r2SCAN+rVV10 predicts that a surface Al atom (bonded to 6 O; 1.5 Å below the surface's top heavy atom; one of 5 alike) of hydroxyl-covered α-Al2O3(1-102) bearing 4.1 bridging and 4.1 terminal OH per nm² has a shortest Al-O bond distance of 1.79 Å and a largest bonded Al–O distance of 2.13 Å.